{"compound": "W2S5O", "space_group": "I4/mmm", "method": "HSE06", "theoretical energy band gap [eV]": 0.00}
{"compound": "LaNi2BiAs", "space_group": "No. 129", "method": "r²SCAN", "remark": "doubtful", "D(E) averaged from about 0.2 eV below to about 0.2 eV above EF [states/eV per atom]": 0.446}
{"compound": "Ti8CN3", "space_group": "No. 115", "system": "neutral vacant nitrogen site (site 2 of 2), relative to the pure elements, supercell of 24 atoms", "method": "mBEEF", "remark": "doubtful: it includes the strain energy of another functional's geometry", "defect formation enthalpy ΔHf [eV]": 4.75}
{"compound": "PdAuIn", "space_group": "No. 166", "system": "(11-20) slab, film thickness 6.6 Å", "method": "MS-B86bl", "workfunction [eV]": 4.38}
{"compound": "Rh5NiAl4", "space_group": "No. 123", "system": "(110) slab, film thickness 8.4 Å", "method": "HSE06", "remark": "doubtful: it includes the strain energy of another functional's geometry", "surface energy γ [J/m²]": 2.03}
{"compound": "CaCoNi2Ga4", "space_group": "No. 166", "system": "(11-20) slab, film thickness 10.0 Å", "method": "MACE-MPA-0 (machine-learned potential)", "surface energy γ [J/m²]": 1.08}
{"compound": "ScTiIr", "system": "(001) slab, around 8 Å in thickness, indices relative to the ordered structure's axes, outermost Sc exchanged for La", "method": "r²SCAN", "remark": "doubtful", "workfunction [eV]": 2.50}
{"compound": "Sn3Ge3Cl16", "space_group": "No. 1", "method": "r2SCAN+rVV10", "electron band mass [m0]": 1.64}
{"compound": "SrTlO2Br", "space_group": "No. 11", "system": "(010) slab, film thickness 4.4 Å", "method": "HSE06", "theoretical energy band gap [eV]": 3.96}
{"compound": "KTlCl4", "space_group": "No. 88", "system": "(001) slab, film thickness 11.3 Å", "method": "PET-OMat-S (machine-learned potential)", "surface energy γ [J/m²]": 0.06}
{"compound": "MgCd2ZnS4", "space_group": "No. 111", "method": "LDA", "V/N [Å³ per atom]": 22.3}
{"compound": "Ti12SnPb3", "space_group": "No. 44", "method": "r2SCAN+rVV10", "V/N [Å³ per atom]": 18.1}
{"compound": "A15 Mo3Si", "space_group": "No. 223", "system": "substitutional antimony on the silicon site, on 1 of 8 sublattice sites", "method": "SCAN+rVV10", "D(E) averaged from about 0.4 eV below to about 0.4 eV above EF [states/eV per atom]": 0.471}
{"compound": "Ba4Ga3Ge", "space_group": "No. 25", "system": "neutral vacant germanium site, 32-atom supercell", "method": "HSE06", "D(E) averaged from about 0.4 eV below to about 0.4 eV above EF [states/eV per atom]": 0.735}
{"compound": "Sr3AuIn3Ge2", "space_group": "No. 189", "system": "(10-10) slab, film thickness 19.6 Å", "method": "PET-OMAD-S (machine-learned potential)", "surface energy γ [J/m²]": 0.73}
{"compound": "CaTeO4", "space_group": "No. 13", "system": "substitutional magnesium on the calcium site, on 1 of 8 sublattice sites", "method": "HSE06", "substitutional energy [eV]": 1.48}
{"compound": "Sr2LaAg6", "system": "(10-10) film, about 14 Å thick ({11-20} on the underlying hexagonal axes)", "method": "GGA-PBEsol", "theoretical energy band gap [eV]": 0.00}
{"compound": "MgYPd", "space_group": "No. 189", "system": "(10-10) slab, film thickness 19.2 Å", "method": "r²SCAN", "D(E) averaged from about 0.2 eV below to about 0.2 eV above EF [states/eV per atom]": 0.790}
{"compound": "BaHo2PdO5", "space_group": "No. 127", "system": "(101) slab, film thickness 4.3 Å", "method": "PET-OMat-S (machine-learned potential)", "surface energy γ [J/m²]": 1.04}
{"compound": "La3YPt8", "space_group": "No. 8", "system": "substitutional barium on the lanthanum site (next to 4 La and 12 Pt), on 1 of 9 sublattice sites", "method": "r2SCAN+SOC", "remark": "doubtful: the average over energy may be far from the value at the Fermi level itself, and can even change the other way", "D(E) averaged from about 0.4 eV below to about 0.4 eV above EF [states/eV per atom]": 0.476}
{"compound": "rhombohedral Bi", "space_group": "R-3m", "system": "Cd substituting for Bi, 1 in 32", "method": "HSE06", "D(E) averaged from about 0.4 eV below to about 0.4 eV above EF [states/eV per atom]": 0.223}
{"compound": "K2Sr2Ge2O7", "space_group": "No. 147", "method": "GGA-PBEsol", "average high-frequency dielectric constant": 3.020, "static refractive index n(0) averaged over directions": 1.738, "optical anisotropy Δn (ne − no)": -0.092}
{"compound": "In2PSb", "space_group": "P-3m1", "system": "neutral Sb vacancy (site 1 of 2), 36-atom cell", "method": "r²SCAN", "D(E) averaged from about 0.4 eV below to about 0.4 eV above EF [states/eV per atom]": 0.362}
{"compound": "monoclinic RuP4", "system": "(010) slab, film thickness 11.6 Å", "method": "LDA", "remark": "doubtful: it includes the strain energy of another functional's geometry", "surface energy γ [J/m²]": 2.16}